Compound	Symmetry	Case	Theory	Result
Y₂Fe₃Si	P6₃/mmc	(101̄0) slab, 4.4 Å thick	DFT-HSE06	density of states within about 0.2 eV of the Fermi level 0.434 states/eV per atom; spin polarisation near the Fermi level -19.92 %
LaScNi2Ga2	P-3m1	(10-10) surface, 11.0 Å film	DFT-HSE06	density of states within about 0.2 eV of the Fermi level 0.628 states/eV per atom